Simulation summary

At the LDA level, a (110) slab of Ni4Pd (about 9 Å thick ({100} on the underlying cubic axes), with Fe for the outermost Pd) shows a work function of 4.79 eV.